Calculated properties

PBE+D3(BJ) gives BeBrCl (space group Pbam) (uniaxial strain ε = -3% along [001]) a lattice parameter along the a axis of 5.396 Å, a b of 10.35 Å, a lattice parameter c of 5.177 Å, a mass per unit volume of 2.856 g cm⁻³, a mean NN distance of 2.073 Å and a minimum distance from Br to its nearest neighbors of 2.179 Å.

LDA gives Ga<sub>6</sub>Mn<sub>6</sub>Mg (space group P6/mmm) a near-Fermi-level density of states (DOS, window half-width ≈ 0.4 eV) of 1.107 states/eV per atom, an electron spin polarization in an energy window around E<sub>F</sub> of 34.58 % and a maximum local spin moment of 1.099 μB.

PBE gives Li<sub>2</sub>HOI (space group Pnma) (remark: doubtful) a minimum distance from H to its nearest neighbors of 0.981 Å and a longest H bond length in the first coordination shell of 0.981 Å.

r2SCAN gives CsSr2AsI2 (space group P-6m2) a calculated band gap E<sub>g</sub> of 0.85 eV.

PBE gives CSi<sub>4</sub> (space group R-3m) a cell volume per atom of 16.2 Å³/atom.

SevenNet-l3i5 (machine-learned potential) gives Ag2CuSb (space group Pmm2) a wavenumber of the lowest-lying optical phonon at the Brillouin zone centre (negative if imaginary) of 26.99 cm^-1.

MACE-MPA-0 (machine-learned potential) gives HfGeO<sub>4</sub> (hafnium germanate) (space group Cmmm) (uniaxial strain ε = +1.5% along [010]) a strain energy E<sub>s</sub> of 3.108 meV/atom and a tension-positive uniaxial stress of 5.829 GPa.

r²SCAN+SOC gives In<sub>4</sub>N<sub>2</sub>PSb (space group Cm) (+1% (001) biaxial strain) a near-Fermi-level density of states (DOS, window half-width ≈ 0.2 eV) of 0.175 states/eV per atom.

PBE gives Ge<sub>5</sub>SnN<sub>8</sub> (space group R-3m) a CBM effective mass of 0.17 m0.

WC gives AlGaP<sub>2</sub> (space group P3m1) a directionally averaged hole effective mass (harmonic mean) of 0.285 m0.

PBEsol predicts that Ti<sub>2</sub>WHf<sub>2</sub>N<sub>5</sub> (space group Imm2) has a near-Fermi-level density of states (DOS, window half-width ≈ 0.2 eV) of 0.474 states/eV per atom.

PBEsol gives NiCoGeSi (space group Pmm2) (-1% (100) biaxial strain) an average band velocity magnitude at E<sub>F</sub> of 3.143 10⁵ m/s, a strain energy E<sub>s</sub> of 1.533 meV/atom and an average in-plane stress (tensile positive) of -1.778 GPa.

MACE-MPA-0 (machine-learned potential) gives BaZnAsI (space group Pmm2) a wavenumber of the lowest-lying optical phonon at the Brillouin zone centre (negative if imaginary) of -57.23 cm^-1.

PBEsol gives TiHfSrBaO<sub>6</sub> (space group F-43m) (-2.4% biaxial strain in (001), no Poisson relaxation) (remark: doubtful) a strain energy E<sub>s</sub> of 23.32 meV/atom.

PBEsol predicts that FeLi<sub>2</sub>P<sub>2</sub>Te<sub>6</sub> (space group P312) (remark: doubtful) has a near-Fermi-level density of states (DOS, window half-width ≈ 0.4 eV) of 0.310 states/eV per atom.

PBEsol gives TiGe<sub>3</sub>O<sub>6</sub> (space group P4/mmm) a cell volume per atom of 10.9 Å³/atom.